| Compound | System | Method | r(Cr-O), bond formed, in the product geometry [Å] |
|---|---|---|---|
| hydroxylated HfO2 (monoclinic) (-111), 2.3 terminal + 2.3 bridging OH/nm^2 | reaction Cr(CO)6 → Cr(CO)5* + CO (neutral ligand's displacement), 1.31 nm² supercell | r2SCAN+rVV10 | 2.17 |